First-principles data

| formula | symmetry | case | observed | functional | remark | result |
|---|---|---|---|---|---|---|
| NaBaAgSnS<sub>4</sub> | I-4 | - | - | WC | - | mean electron effective mass 0.29 m_e |
| stannic oxide (SnO<sub>2</sub>) | I4/m | - | SnO2 (phase not stated): band gap 3.5 eV (before swift heavy ion irradiation) | DFT-r2SCAN | - | calculated band gap 2.6 eV |
| θ-Ni2Si | P63/mmc | - | Ni2Si (δ, orthorhombic, Pnma): formation enthalpy -0.486 eV/atom | LAK | doubtful: it includes the strain energy of another functional's geometry | formation energy -0.4 eV/atom |
| beta-lead(IV) oxide | - | ε<sub>biax</sub> = +1% in the (110) plane | - | SCAN+rVV10 | - | energy relative to the unstrained cell 2.489 meV/atom; mean in-plane stress, positive in tension 3.771 GPa |